Simulation summary

Q: What does DFT (PBEsol) give for TiCoNiSi2 (I-4m2)?
A: The electronic DOS in a window of about ±0.2 eV centered on the Fermi energy is 0.766 states/eV per atom.

Task: estimate the PW91 result for KLaSe6Sn2 (P4/mmm) (remark: doubtful).
Answer: electronic DOS in a window of about ±0.2 eV centered on the Fermi energy 0.365 states/eV per atom

Task: estimate the r2SCAN meta-GGA result for AlFe3GeMo3 (Pm).
Answer: electronic DOS in a window of about ±0.2 eV centered on the Fermi energy 0.532 states/eV per atom, spin polarisation of the electronic states near the Fermi level -9.63 % and largest local spin magnetic moment μ_spin 2.628 μ_B

Task: estimate the DFT-LDA result for MnNiPdPt (Pmmm).
Answer: electronic DOS in a window of about ±0.2 eV centered on the Fermi energy 1.087 states/eV per atom, spin polarisation of the electronic states near the Fermi level 7.50 % and largest local spin magnetic moment μ_spin 3.383 μ_B

Q: What does BLYP give for AgGaOS (P3m1) (at 7.5 GPa)?
A: The electronic DOS in a window of about ±0.2 eV centered on the Fermi energy is 0.340 states/eV per atom.

Q: What does revPBE give for MoSi2-type AlAu2 (I4/mmm) (in the MnAu2 lattice)?
A: The electronic DOS in a window of about ±0.2 eV centered on the Fermi energy is 0.236 states/eV per atom and the mean Fermi velocity ⟨vF⟩ is 11.82 10⁵ m/s.

Task: estimate the DFT-LDA result for AsB4N3 (Pmm2) (in the B4N3P lattice).
Answer: electronic DOS in a window of about ±0.2 eV centered on the Fermi energy 0.057 states/eV per atom

Q: What does rev-vdW-DF2 give for Bi2Sb (C2/m) (uniaxial [001] strain of +2%, laterally clamped) (remark: doubtful)?
A: The electronic DOS in a window of about ±0.2 eV centered on the Fermi energy is 0.098 states/eV per atom.

Task: estimate the LDA (VWN) result for CN4TaW4 (P-6m2) (+3% equibiaxial strain in (0001)) (remark: doubtful: the k-mesh, or the interpolation on it, may be too coarse).
Answer: electronic DOS in a window of about ±0.2 eV centered on the Fermi energy 0.418 states/eV per atom

Q: What does DFT-LDA give for C2GeSi3 (Imm2) (uniaxial [100] strain of +1.6%, laterally clamped)?
A: The electronic DOS in a window of about ±0.2 eV centered on the Fermi energy is 0.130 states/eV per atom.

Q: What does DFT (PBE) give for FeMn2Ni (P4/mmm)?
A: The electronic DOS in a window of about ±0.2 eV centered on the Fermi energy is 0.943 states/eV per atom, the mean Fermi velocity ⟨vF⟩ is 2.360 10⁵ m/s, the spin polarisation of the electronic states near the Fermi level is 32.17 % and the largest local spin magnetic moment μ_spin is 2.763 μ_B.

Task: estimate the DFT (PBEsol) result for CoGe (Pm-3m) (in the RuGe lattice) (remark: doubtful).
Answer: electronic DOS in a window of about ±0.2 eV centered on the Fermi energy 0.524 states/eV per atom and spin polarisation of the electronic states near the Fermi level -1.74 %

Q: What does DFT (PBEsol) give for Sc6CdB2Sb (P4/mmm) (on the lattice of Sc6InB2Sb)?
A: The electronic DOS in a window of about ±0.2 eV centered on the Fermi energy is 0.774 states/eV per atom.

Q: What does DFT-LDA give for Cd4SeTe3 (R-3m)?
A: The electronic DOS in a window of about ±0.2 eV centered on the Fermi energy is 0.383 states/eV per atom.

Task: estimate the DFT (PBEsol) result for TiOsSb (P31m).
Answer: electronic DOS in a window of about ±0.2 eV centered on the Fermi energy 0.578 states/eV per atom

Q: What does DFT (PBEsol) give for layered perovskite O4RuSr2 (I4/mmm) (-1.5% equibiaxial strain in (001))?
A: The electronic DOS in a window of about ±0.2 eV centered on the Fermi energy is 0.428 states/eV per atom, the strain-induced change in total energy is 7.521 meV atom⁻¹ and the average in-plane stress (σxx + σyy)/2 (tensile > 0) is -6.103 GPa.